Calculations on Na2Tl3RhF9 (#164) with DFT-r2SCAN yield a magnetization M of 0.0 μB/atom. With DFT-r2SCAN, we obtain for alpha-CuMoO4 (P-1) an E_above_hull of 10 meV atom⁻¹, a cohesive energy of the solid of 5.12 eV atom⁻¹ and a D_calc of 4.29 g/cc. With DFT-HSE06, we obtain for Cs2Te2O5 (#61) a calculated energy band gap of 3.8 eV. With DFT-r2SCAN, we obtain for Ba2NpO5 (C2/c) an E_above_hull of 0.0 meV atom⁻¹, a cohesive energy of the solid of 6.08 eV atom⁻¹, a D_calc of 6.82 g/cc and a ΔEf with SOC of -3.288 eV atom⁻¹. With DFT-r2SCAN, we obtain for Na2PtH8 (#12) an E_above_hull of 51 meV atom⁻¹, a cohesive energy of the solid of 2.72 eV atom⁻¹, a D_calc of 3.77 g/cc and a ΔEf with SOC of -0.307 eV atom⁻¹. With DFT-HSE06, we obtain for Nb2PtSe4S2 (#12) a calculated energy band gap of 0.0 eV. Calculations on Cs3CePu2Se6 (#12) with r²SCAN+rVV10 yield an effective mass of electrons of 19.00 m₀. With DFT-r2SCAN, we obtain for Au9InSn2 (#2) a nearest-neighbour bond length d(Au–Sn) of 2.76 Å, a nearest-neighbour bond length d(Au–In) of 2.79 Å and an Au–Au nearest-neighbor distance of 2.82 Å. With DFT-r2SCAN, we obtain for CaCoGe2 (Cmcm) a shear elastic modulus of 31.4 GPa, a Young's modulus E of 84.3 GPa, a lateral contraction ratio ν of 0.34, a D_calc of 5.59 g/cc, an inverse volume compressibility of 88.3 GPa and a universal anisotropy of 0.71. Calculations on NaLi2CuH4 (I-42m) with DFT-r2SCAN yield a ΔHf of -0.3 eV atom⁻¹. With DFT-r2SCAN, we obtain for Ce5NdN6 (#12) a volume of 16 Å^3/atom. Calculations on Sc5As4S (I4/m) with DFT-r2SCAN yield a ΔHf of -1.7 eV atom⁻¹. With DFT-r2SCAN, we obtain for Pd8BiP2 (#12) a volume of 16 Å^3/atom. With DFT-r2SCAN, we obtain for the 119Sn Mössbauer spectrum of Ir4Zn2SnGe (#123) a δ(Sn) relative to CaSnO3 or SnO2 of 1.00 mm/s, a Mössbauer quadrupole splitting of tin of 0.43 mm/s, an electric field gradient (EFG) Vzz at tin nuclei of -5.14 ×10²¹ V/m² and a (Vxx − Vyy)/Vzz at the Sn site of 0.00. With DFT-r2SCAN, we obtain for Ca2Zn2Sn (#65) a wavelength of the dip in reflectivity of 420 nm and a reflectivity at the dip wavelength of 40 %. With r²SCAN+rVV10, we obtain for Tl3IF2 (#11) a volume of 27 Å^3/atom.